Calculated properties

compound  case  functional  remark  ν_O-H (harmonic) [cm-1]  length of the O–H bond [Å]  QB(H) [e]
H at an interstitial site in amorphous In-Ga-Zn oxide (In:Ga:Zn = 1:1:4 at. ratio)  charge +1, hydroxyl O bonded to Zn at 2.06 and 2.13 Å and In at 2.17 Å, next O at 1.56 Å from H  r2SCAN  a learned potential made the glass; this method's wavenumbers just missed their lab check  2669  1.020  0.62
interstitial H in amorphous InGaZnO4 of low density (5.53 g/cm³)  charge +1, as a hydroxyl whose O is bonded to Zn at 2.01 Å, Ga at 2.08 Å, In at 2.26 Å, with the next O 1.73 Å from H  r2SCAN  a learned potential made the glass; this method's wavenumbers just missed their lab check  3200  0.993  0.62